DFT results

compound & symmetry & system & method & D(E) averaged from about 0.4 eV below to about 0.4 eV above EF [states/eV per atom] & spin polarisation near the Fermi level [%] & maximum atom-resolved spin moment [Bohr magnetons] & average in-plane stress (σxx + σyy)/2 (tensile > 0) [GPa] \\
\hline
orthorhombic Mn₅Co₆Si & Immm & under biaxial strain of +1.5% in the (001) plane & DFT-PBEsol & 0.696 & 72.47 & 2.728 & 6.382 \\